First-principles data

| Compound | Symmetry | System | Theory | Remark | Result |
|---|---|---|---|---|---|
| alpha-alumina | R-3c, no. 167 | carbon at an interstitial site, net charge +2 e | DFT-r2SCAN | such values missed their lab check; metastable, as the same atoms form a lower defect | initial-state O 1s binding-energy shift from the perfect crystal (one atom 1.4 Å from the defect's centre) 2.60 eV; initial-state O 1s binding-energy shift from the perfect crystal (mean over 2 atoms 1.5 Å from the defect's centre) 2.92 eV; initial-state O 1s binding-energy shift from the perfect crystal (mean over 2 atoms 2.5 Å from the defect's centre) 0.46 eV; initial-state O 1s binding-energy shift from the perfect crystal (one atom 2.7 Å from the defect's centre) 0.69 eV; initial-state O 1s binding-energy shift from the perfect crystal (one atom 2.8 Å from the defect's centre) 0.73 eV; initial-state O 1s binding-energy shift from the perfect crystal (one atom 2.9 Å from the defect's centre) 0.86 eV |
| bixbyite indium oxide | - | substitutional selenium on the oxygen site, net charge +2 e | DFT-r2SCAN | such values missed their lab check | initial-state O 1s binding-energy shift from the perfect crystal (one atom 1.8 Å from the defect's centre) 2.32 eV; initial-state O 1s binding-energy shift from the perfect crystal (one atom 3.0 Å from the defect's centre, the lower in value of 2 sorts there) 0.62 eV; initial-state O 1s binding-energy shift from the perfect crystal (one atom 3.0 Å from the defect's centre, the higher in value of 2 sorts there) 0.77 eV; initial-state O 1s binding-energy shift from the perfect crystal (one atom 3.1 Å from the defect's centre) 0.60 eV; initial-state O 1s binding-energy shift from the perfect crystal (one atom 3.3 Å from the defect's centre, the lower in value of 2 sorts there) 1.03 eV; initial-state O 1s binding-energy shift from the perfect crystal (one atom 3.3 Å from the defect's centre, the higher in value of 2 sorts there) 1.09 eV |
| α-quartz silica | P3$_{2}$21, no. 154 | substitutional arsenic on the silicon site neighboring substitutional magnesium on the silicon site, net charge -1 e | DFT-r2SCAN | such values missed their lab check | initial-state O 1s binding-energy shift from the perfect crystal (one atom 3.0 Å from the defect's centre, the higher in value of 2 sorts there) 0.55 eV; initial-state Si 2p binding-energy shift from the perfect crystal (one atom 3.4 Å from the defect's centre) -1.82 eV; initial-state Si 2p binding-energy shift from the perfect crystal (one atom 3.5 Å from the defect's centre) -0.19 eV; initial-state Si 2p binding-energy shift from the perfect crystal (one atom 3.9 Å from the defect's centre, the lower in value of 2 sorts there) -1.86 eV; initial-state Si 2p binding-energy shift from the perfect crystal (one atom 3.9 Å from the defect's centre, the higher in value of 2 sorts there) -0.11 eV; initial-state Si 2p binding-energy shift from the perfect crystal (one atom 4.1 Å from the defect's centre) -1.89 eV |
| baddeleyite-type hafnium oxide | - | nickel at an interstitial site, net charge 0 e | DFT-r2SCAN | such values missed their lab check | initial-state O 1s binding-energy shift from the perfect crystal (one atom 3.0 Å from the defect's centre) 0.09 eV; initial-state O 1s binding-energy shift from the perfect crystal (one atom 3.2 Å from the defect's centre) 0.04 eV |
| HZO | Pc, no. 7 | oxygen vacancy defect neighboring hydrogen at an interstitial site, polar orthorhombic phase, alternating Hf/Zr (001) layers, charge state +1, O site coordinated by 2 Hf (2.04–2.14 Å) and 1 Zr (2.17 Å) | DFT-r2SCAN | such values missed their lab check; the H fills the vacancy | initial-state O 1s binding-energy shift from the perfect crystal (one atom 3.1 Å from the defect's centre) 0.17 eV; initial-state O 1s binding-energy shift from the perfect crystal (one atom 3.4 Å from the defect's centre) 0.14 eV; initial-state O 1s binding-energy shift from the perfect crystal (mean over 2 atoms 4.2 Å from the defect's centre) 0.29 eV; initial-state O 1s binding-energy shift from the perfect crystal (one atom 4.3 Å from the defect's centre) 0.25 eV |
| monoclinic zirconia | P2$_{1}$/c, no. 14 | substitutional sulfur on the oxygen site, 0 charge state, on the oxygen site with 3 zirconium neighbors between 2.05 and 2.16 Å | DFT-r2SCAN | such values missed their lab check | initial-state O 1s binding-energy shift from the perfect crystal (one atom 2.7 Å from the defect's centre, the lower in value of 2 sorts there) -0.15 eV; initial-state O 1s binding-energy shift from the perfect crystal (one atom 2.7 Å from the defect's centre, the higher in value of 2 sorts there) -0.04 eV; initial-state O 1s binding-energy shift from the perfect crystal (one atom 2.8 Å from the defect's centre, the lower in value of 2 sorts there) -0.15 eV; initial-state O 1s binding-energy shift from the perfect crystal (one atom 2.8 Å from the defect's centre, the higher in value of 2 sorts there) -0.05 eV; initial-state O 1s binding-energy shift from the perfect crystal (one atom 2.9 Å from the defect's centre) 0.03 eV; initial-state O 1s binding-energy shift from the perfect crystal (mean over 2 atoms 3.0 Å from the defect's centre, the lower in value of 2 sorts there) -0.09 eV |
| IGZO | P2/m, no. 10 | substitutional nitrogen on the oxygen site neighboring substitutional tungsten on the indium site, row-ordered Ga/Zn, charge state +2, at the In site coordinated by 6 O (2.17–2.23 Å) and the O site coordinated by 1 Ga (1.94 Å) and 3 In (2.21–2.23 Å) | DFT-r2SCAN | such values missed their lab check | initial-state O 1s binding-energy shift from the perfect crystal (mean over 2 atoms 2.2 Å from the defect's centre) 1.32 eV; initial-state O 1s binding-energy shift from the perfect crystal (mean over 2 atoms 2.3 Å from the defect's centre) 1.38 eV; initial-state O 1s binding-energy shift from the perfect crystal (one atom 3.0 Å from the defect's centre) 0.59 eV; initial-state O 1s binding-energy shift from the perfect crystal (one atom 3.2 Å from the defect's centre) 0.51 eV; initial-state O 1s binding-energy shift from the perfect crystal (one atom 3.3 Å from the defect's centre) 0.87 eV; initial-state O 1s binding-energy shift from the perfect crystal (mean over 2 atoms 3.4 Å from the defect's centre) 0.85 eV |